* CaCu₄P₂ in P2/m, #10: DFT-r2SCAN volume 14 Å³ per atom
* C15 TaV₂, substitutional Sb on the vanadium site, 1 in 16: DFT-r2SCAN substitution energy -0.8 eV
* calcium metasilicate-walstromite, substitutional Ta on the Ca site (site 2 of 3), 1 in 6: DFT-r2SCAN calculated widest gap near the Fermi level 3.950 eV, calculated gap between filled and empty levels 0.866 eV
* CuGeTi in I4/mmm, #139: r2SCAN+SOC (remark: doubtful: it includes the strain energy of another functional's geometry) energy of formation -0.5 eV per atom
* Pd₃V₂ in I4/mmm, #139, substitutional Ni on the Pd site (next to 4 Pd and 8 V), 1 in 15: MACE-MPA-0 (machine-learned potential) substitution energy 0.1 eV
* F₆LiV in C2/m, #12: HISS calculated smallest direct gap 5.828 eV
* AlMo₂Ti(110) surface in F-43m, #216, 6.6 Å film: DFT-r2SCAN density of states within about 0.2 eV of the Fermi level 0.716 states/eV per atom
* CuGaZr in Imm2, #44, neutral Ga monovacancy, 24-atom cell: DFT-HSE06 density of states within about 0.4 eV of the Fermi level 0.545 states/eV per atom